Simulation summary

Q: What does r2SCAN meta-GGA give for an O atom (bonded to 2 Ga and 1 Zn; 3.32 Å from the defect) at an O vacancy (charge 0; the missing O was bonded to 1 Ga and 3 Zn; nearest metals Zn at 1.5 Å, Ga at 1.7 Å, Zn at 1.8 Å, Zn at 2.5 Å and Ga at 3.3 Å) in amorphous oxide of Ga and Zn in the atomic ratio 1:1 (remark: such values missed their lab check; a learned potential made the glass; the sign means little, as η is near 1)?
A: The quadrupole coupling C_Q of ¹⁷O is 4.65 MHz and the field-gradient asymmetry η is 0.99.

Q: What does LAK on r2SCAN geometries give for an O atom (bonded to 2 In, 1 Ga and 1 Zn; 3.78 Å from the defect) at interstitial H (charge -1; as a hydroxyl; nearest metals Zn at 2.4 Å, Zn at 2.5 Å, In at 2.6 Å, In at 2.6 Å and In at 3.1 Å) in amorphous 5:1:6 indium-gallium-zinc oxide (remark: such values missed their lab check; a learned potential made the glass; it may ionize in a larger cell; metals trap two of the electrons, and in HSE06 such forms are almost never as stable as charge +1; includes a lasting rearrangement of the glass)?
A: The quadrupole coupling C_Q of ¹⁷O is 3.58 MHz.